First-principles data

Task: estimate the RPBE//rev-vdW-DF2 result for the reaction CH3OH* → CH3O* + H* on Ru(0001) precovered with 1.3 hfac per nm² (1.59 nm² cell, hfac: hexafluoroacetylacetonate) (remark: the barrier may be too high, as the path starts above the reactants' lowest state).
Answer: Ea from the adsorbed reactant 1.05 eV and Ea,rev (from separately adsorbed products) 1.45 eV

Q: What does DFT-r2SCAN give for the complex formed by Zn replacing Ga and Ca replacing Ga in wurtzite gallium nitride (lowest-energy configuration for each charge state) (remark: the pair may not be bound; not checked against measurements)?
A: The lowest diagonal component of the elastic dipole tensor in its principal axes, for charge state -2 and a Fermi level at the valence band edge (positive if it swells the crystal) is 15.2 eV, the elastic dipole tensor, middle principal component, q = -2, EF at VBM, positive if the defect expands the lattice is 15.3 eV and the maximum eigenvalue of the elastic dipole tensor Pij for q = -2 and EF = E_VBM (positive = expansive) is 17.8 eV.

Q: What does r2SCAN+rVV10 give for a C atom (in C5HF6O2; bonded to H and 2 C) of reacted hexafluoroacetylacetone (enol) (split into C5HF6O2 (on Y) and H (on O)) on bare (111) surface of cubic bixbyite Y₂O₃ (surface coverage 0.52 nm⁻²) (remark: other products may be lower)?
A: The C-H bond distance is 1.08 Å, the smallest bond length d(C–C) is 1.39 Å, the largest bonded C–C distance is 1.40 Å and the height above the topmost non-hydrogen atom of the adsorbate-free surface is 2.3 Å.

Q: What does G0W0@ωB97X-D3(BJ)//ωB97X-D3(BJ) give for gaseous SiCl(OMe)3 (name: chlorotrimethoxysilane)?
A: The binding energy of occupied level 1 counted down from the HOMO, degenerate levels counted once is 11.3 eV, the binding energy of occupied level 2 counted down from the HOMO, degenerate levels counted once is 11.6 eV, the binding energy of occupied level 3 counted down from the HOMO, degenerate levels counted once is 12.0 eV, the binding energy of occupied level 4 counted down from the HOMO, degenerate levels counted once is 12.1 eV, the binding energy of occupied level 5 counted down from the HOMO, degenerate levels counted once is 12.4 eV and the binding energy of occupied level 6 counted down from the HOMO, degenerate levels counted once is 14.5 eV.